DFT results

Calculations on Mn2CaO6 [C2/m, no. 12] with r²SCAN with spin–orbit coupling yield a magneto-crystalline anisotropy energy density K_MCA of 0.15 MJ/m³ and a magnetocrystalline anisotropy (MCA) of 0.048 meV per magnetic atom.
With r²SCAN, we obtain for GaAu3 [Cmcm, no. 63] a number of 5d electrons per gold atom in filled states of 9.7, a normalized first moment of the occupied Au 5d projected density of states about E_F of -4.74 eV, a number of 4s electrons per gallium atom in filled states of 1.4, a normalized first moment of the occupied Ga 4s projected density of states about E_F of -6.98 eV, a number of 4p electrons per gallium atom in filled states of 2.4 and a normalized first moment of the occupied Ga 4p projected density of states about E_F of -4.35 eV.
With r²SCAN, we obtain for Gd2(CN2)NBr [Cmmm] a closest C–N contact distance of 1.23 Å, a closest Gd–N contact distance of 2.23 Å and a closest Gd–Br contact distance of 3.17 Å.
Calculations on PaRb3O4 [P2/c, no. 13] with r²SCAN with spin–orbit coupling yield a r2SCAN band gap with spin-orbit coupling of 3.39 eV.